Simulation summary

CdS (cadmium sulfide) in P6$_{3}$mc, #186 | r2SCAN+rVV10 and r2SCAN | frequency of the strongest IR mode 236 cm-1 | infrared intensity I$_{IR}$ of the strongest IR-active phonon 363 km/mol | sum of infrared (IR) band intensities 551 km/mol | highest longitudinal-optic (LO) polar mode frequency 301 cm-1 [measured: CdS (wurtzite, P63mc): zone-centre LO phonon 306 cm⁻¹ (A1)]
Ba2Ca2BiAsO in I4mm | r2SCAN+rVV10 and r2SCAN | frequency of the strongest IR mode 277 cm-1 | infrared intensity I$_{IR}$ of the strongest IR-active phonon 1564 km/mol | sum of infrared (IR) band intensities 3472 km/mol | highest longitudinal-optic (LO) polar mode frequency 344 cm-1